Calculated properties

When vapor-phase SiCl₂ insertion into a bond of MoOCl₄ producing MoO(SiCl₃)Cl₃ is calculated with ωB97X-D3(BJ), the bond length r(Mo–Cl) (reactant 1, reacting bond) is 2.27 angstrom, the MBO of the reacting Mo–Cl bond in reactant 1 is 1.09 and the Mo Hirshfeld charge (first reactant) is 0.82 e.

When the reaction O-H* + Hf(NMe2)4 → O-Hf(NMe2)3* + HNMe2 (Hf(NMe2)4 = tetrakis(dimethylamido)hafnium) at a full inhibitor layer of trichloro(propyl)silane (bound by Si(nPr)Cl3 + H* → SiC3H7Cl2* + HCl; 2.5 per nm²) on amorphous HfO2 with 6.7 OH per nm² (1.19 nm² cell, gas at 10 Pa) is calculated with transition-state theory on r2SCAN+rVV10 (remark: not checked against measurements; a higher saddle may lie on the way; a surface atom is drawn up, over an unknown barrier; an unconfirmed saddle; one patch of a glass that a learned potential made; other bonds change too; the separated products may be too high; with estimated vibrations), the log10(r_net / s⁻¹) per site at 150 °C, competing reactions neglected is -19.3, the log10(r_net / s⁻¹) per site at 250 °C, competing reactions neglected is -16.9 and the log10(r_net / s⁻¹) per site at 350 °C, competing reactions neglected is -15.2.

When one Kr atom in P2O5-SiO2 glass with an atomic ratio Si:P of 8:1 (model composition Si₃₂P₄O₇₄) (at one cell's lowest site, centred 3.29 Å from the nearest atom of the undisturbed glass, closest contact Kr to O 3.32 Å) is calculated with PBE0-D3(BJ) on r2SCAN+rVV10 geometries (remark: not checked against measurements; the glass is a bond-switching model), the E(host + dissolved gas) − E(host) − E(free gas) is -0.32 eV.

When the breaking of the Si-Ge bond in a cluster model of SiGe, SiHF₂-GeH₃, on reaction with OH⁻ in the aqueous phase (3 further explicit waters, etchant at 1 mol/L, an alternative to the lowest path found, associative path) is calculated with DLPNO-CCSD(T)/CBS//B3LYP-D4 plus ωB97M-V/SMD solvation (remark: this method missed its lab check; rough, as a constrained structure stands in for a saddle; ωB97M-V's barriers for Ge and SiGe are far above those from measured etch rates), the free energy of activation ΔG_act (25 °C, max. rise from reactants or any prior minimum) is 45.1 kJ/mol.